Calculations on the point defect Li_Ga in monoclinic Ga2O3 (tet. Ga site, q = -2, defect conc. 1E20 cm-3, carrier-phonon scattering omitted, cell edges b < c < a) with HSE06 (partly with r2SCAN force constants) + T-matrix and Boltzmann transport (remark: the same calculation in r2SCAN missed its lab check on dopants that give free carriers; the defect's scattering is probably a little low; the change in the bonds probably reaches beyond the atoms calculated) yield a lattice thermal conductivity at 300 K (along a) of 11.2 W/(m K), a lattice thermal conductivity at 300 K (along b) of 17.2 W/(m K) and a lattice thermal conductivity at 300 K (perpendicular to a and b) of 14.8 W/(m K).
Calculations on the point defect Cu_i in 4H-SiC [P63mc, No. 186] (4H polytype, +1 charge state, defect concentration 1×10²⁰ cm⁻³, free-carrier scattering neglected, directionally averaged) with PBEsol (partly with r2SCAN force constants) + T-matrix and Boltzmann transport (remark: the same calculation in r2SCAN missed its lab check on dopants that give free carriers; the defect's scattering is probably a little low; from a small supercell, whose images affect the defect strongly) yield a lattice thermal conductivity at 300 K (free paths limited by boundaries to 20 nm) of 24.8 W/(m K), a lattice thermal conductivity at 300 K (free paths limited by boundaries to 100 nm) of 52.4 W/(m K) and a lattice thermal conductivity at 300 K (free paths limited by boundaries to 1000 nm) of 88.4 W/(m K).
Calculations on O on C's site in C [Fd-3m] (charge +1, 1 unpaired electron, no free-carrier scattering, 1e20 defects/cm³) with r2SCAN + T-matrix and Boltzmann transport (remark: this method missed its lab check on dopants that give free carriers; leaves out scattering by the defect's spin or reorientation) yield a lattice thermal conductivity at 300 K (free paths limited by boundaries to 20 nm) of 63.7 W/(m K), a lattice thermal conductivity at 300 K (free paths limited by boundaries to 100 nm) of 176 W/(m K) and a lattice thermal conductivity at 300 K (free paths limited by boundaries to 1000 nm) of 403 W/(m K).
With r2SCAN + T-matrix and Boltzmann transport, we obtain for the point defect N_O in rock-salt MgO (uncharged, spin moment 1 μ_B per defect, 1e20 defects per cm³) (remark: this method missed its lab check; leaves out scattering by the defect's spin or reorientation; the change in the bonds probably reaches beyond the atoms calculated) a lattice thermal conductivity at 300 K (with only the defect's mass change) of 53.7 W/(m K) and a lattice thermal conductivity at 300 K (with only the defect's force-constant change) of 44.2 W/(m K).
With r2SCAN + T-matrix and Boltzmann transport, we obtain for the point defect P_B in cubic BAs [F-43m, No. 216] (q = +1, 1 unpaired spin, without phonon-carrier scattering) (remark: this method missed its lab check on dopants that give free carriers; leaves out scattering by the defect's spin or reorientation; rough, as it's largely extrapolated to long waves; rough, as its electronic state depends on the k-points) a lattice thermal conductivity at 300 K (1e21 defects/cm³) of 29.7 W/(m K).
With r2SCAN + T-matrix and Boltzmann transport, we obtain for the point defect Se_Ge in diamond-cubic Ge [Fd-3m, No. 227] (electrically neutral, 1x10^20 defects/cc) (remark: this method missed its lab check; rough, as its electronic state depends on the k-points; sensitive to a small gap between the defect's levels) a lattice thermal conductivity at 300 K (with only the defect's mass change) of 60.2 W/(m K) and a lattice thermal conductivity at 300 K (with only the defect's force-constant change) of 35.9 W/(m K).
With r2SCAN + T-matrix and Boltzmann transport, we obtain for the point defect Fe_i in c-Si (1×10^20 uncharged defects per cm³, each with 2 unpaired electrons) (remark: this method missed its lab check; leaves out scattering by the defect's spin or reorientation) a lattice thermal conductivity at 300 K (with only the defect's force-constant change, as if it had no mass) of 140 W/(m K).
Calculations on the point defect Hf_Ga in zinc-blende GaP (+1 charge state, excluding phonon scattering by free carriers) with r2SCAN + T-matrix and Boltzmann transport (remark: this method missed its lab check on dopants that give free carriers; the defect's scattering is probably a little low) yield a lattice thermal conductivity at 300 K (1e17 defects/cm³) of 102 W/(m K), a lattice thermal conductivity at 300 K (1e18 defects/cm³) of 91.4 W/(m K), a lattice thermal conductivity at 300 K (1e19 defects/cm³) of 61.7 W/(m K), a lattice thermal conductivity at 300 K (1e20 defects/cm³) of 31.2 W/(m K) and a lattice thermal conductivity at 300 K (1e21 defects/cm³) of 12.5 W/(m K).
Calculations on a vacant N lattice site in BN [F-43m, No. 216] (+1 charge state, excluding phonon scattering by free carriers) with HSE06 (partly with r2SCAN force constants) + T-matrix and Boltzmann transport (remark: the same calculation in r2SCAN missed its lab check on dopants that give free carriers; the defect's scattering is probably a little low; from a small supercell, whose images affect the defect strongly; a lower structure may have been missed; this charge state may not be the stable one) yield a lattice thermal conductivity at 300 K (1e17 defects/cm³) of 903 W/(m K), a lattice thermal conductivity at 300 K (1e18 defects/cm³) of 886 W/(m K), a lattice thermal conductivity at 300 K (1e19 defects/cm³) of 763 W/(m K), a lattice thermal conductivity at 300 K (1e20 defects/cm³) of 434 W/(m K) and a lattice thermal conductivity at 300 K (1e21 defects/cm³) of 176 W/(m K).
Calculations on the point defect Ga_Ge in rutile GeO2 [P42/mnm, No. 136] (charge state -1, free-carrier scattering neglected, defect concentration 1 × 10²⁰ cm⁻³, directionally averaged) with HSE06 (partly with r2SCAN force constants) + T-matrix and Boltzmann transport (remark: the same calculation in r2SCAN missed its lab check on dopants that give free carriers; the defect's scattering is probably a little low) yield a lattice thermal conductivity at 300 K (with only the defect's force-constant change) of 50.1 W/(m K).
Calculations on the point defect Y_Zn in ZnInGaO4 [R3m, No. 160] (ordered host, defect charge +1, carrier scattering of phonons omitted, direction-averaged) with r2SCAN + T-matrix and Boltzmann transport (remark: this method missed its lab check on dopants that give free carriers; the defect's scattering is probably a little low; the real, disordered material conducts heat much less well) yield a lattice thermal conductivity at 300 K (1e17 defects/cm³) of 24.8 W/(m K), a lattice thermal conductivity at 300 K (1e18 defects/cm³) of 24.7 W/(m K), a lattice thermal conductivity at 300 K (1e19 defects/cm³) of 24.0 W/(m K), a lattice thermal conductivity at 300 K (1e20 defects/cm³) of 20.3 W/(m K) and a lattice thermal conductivity at 300 K (1e21 defects/cm³) of 12.0 W/(m K).
Calculations on the point defect Sb_B in zinc-blende BP ([defect] = 1×10²⁰ cm⁻³, q = +2, ignoring scattering from mobile carriers) with r2SCAN + T-matrix and Boltzmann transport (remark: this method missed its lab check on dopants that give free carriers) yield a lattice thermal conductivity at 300 K (with only the defect's mass change) of 136 W/(m K) and a lattice thermal conductivity at 300 K (with only the defect's force-constant change) of 280 W/(m K).